First-principles data

DFT-PBE predicts that B4 Fe9 Rh3 (space group Pm, #6) has an E_form of -0.22 eV per atom. PET-OMAD-S+D3(BJ) (machine-learned potential) predicts that YGaP2 (space group P-4m2) has an E_form of -0.53 eV per atom.